Experiment gives SrO (Fm-3m) an electron mass of 0.77 m_e (polaron, Hall mobility).
Task: estimate the r²SCAN result for NaCl-type SrO.
Answer: effective mass of electrons 0.51 m_e

Q: What does LDA give for YScV2O8 (yttrium scandium vanadium oxide) in I-4?
A: The effective mass of electrons is 1.94 m_e.